Calculated properties

With ωB97M-V//ωB97X-D3(BJ), we obtain for the gas-phase ion-pair formation e⁻ + Mn(MeCp)(CO)2 → Mn(CO)2⁺ + MeCp⁻ + e⁻ (remark: not checked against measurements; a ground state's spin is unsure) a thermochemical threshold energy at 0 K of 8.26 eV.
Calculations on the gas-phase dissociative electron attachment e⁻ + Rh(NH2)(chd) → Rh(chd) + NH2⁻ (chd: 1,3-cyclohexadiene) with B2GP-PLYP-D3(BJ)//ωB97X-D3(BJ) (remark: not checked against measurements) yield a thermochemical threshold energy at 0 K of 3.14 eV.
Calculations on the dissociative (e,2e) ionization of gas-phase Mo(CO)2 to CO⁺ and neutral Mo(CO) with r²SCAN-D4//ωB97X-D3(BJ) (remark: not checked against measurements; a ground state's spin is unsure) yield a thermochemical threshold energy at 0 K of 15.84 eV.
With CCSD(T)//ωB97X-D3(BJ), we obtain for the gas-phase dissociative electron attachment e⁻ + MgMe(NH2) → Mg(NH2)⁻ + CH3 (remark: not checked against measurements) a thermochemical threshold energy at 0 K of 1.66 eV.
Calculations on the dissociative (e,2e) ionization of gas-phase MoCl5(AsH3) to AsH3⁺ and neutral MoCl5 with ωB97M-V//ωB97X-D3(BJ) (remark: not checked against measurements) yield a thermochemical threshold energy at 0 K of 10.13 eV.
Calculations on electron-impact cracking of GaHI2 gas to GaHI⁺ + I + 2e⁻ with B2GP-PLYP-D3(BJ)//ωB97X-D3(BJ) (remark: not checked against measurements) yield a thermochemical threshold energy at 0 K of 10.19 eV.
With ωB97M-V//ωB97X-D3(BJ), we obtain for electron-impact cracking of WOBr2 gas to WBr2⁺ + O + 2e⁻ (remark: not checked against measurements; a ground state's spin is unsure) a thermochemical threshold energy at 0 K of 15.51 eV.
Calculations on the gas-phase dissociative ionization e⁻ + Ga(OiPr)2 → Ga(OiPr)⁺ + OiPr + 2 e⁻ with PBE0-D3(BJ)//ωB97X-D3(BJ) (remark: not checked against measurements) yield a thermochemical threshold energy at 0 K of 10.21 eV.
Calculations on the dissociative (e,2e) ionization of gas-phase PH2(SiH3) to SiH3⁺ and neutral PH2 with r²SCAN-D4//ωB97X-D3(BJ) (remark: not checked against measurements) yield a thermochemical threshold energy at 0 K of 11.16 eV.
Calculations on the gas-phase dissociative electron attachment e⁻ + Ni(OH)(acac) → Ni(acac)⁻ + OH (acac: acetylacetonato) with PBE0-D3(BJ)//ωB97X-D3(BJ) (remark: not checked against measurements) yield a thermochemical threshold energy at 0 K of 3.15 eV.
With PBE0-D3(BJ)//ωB97X-D3(BJ), we obtain for the gas-phase ion-pair formation e⁻ + furan → C4H3O⁺ (SMILES [c]1ccoc1) + H⁻ + e⁻ (remark: not checked against measurements) a thermochemical threshold energy at 0 K of 13.24 eV.
Calculations on the reaction RuO2(OH)(g) + e⁻ → RuO2⁻(g) + OH(g) with r²SCAN-D4//ωB97X-D3(BJ) (remark: not checked against measurements) yield a thermochemical threshold energy at 0 K of 1.40 eV.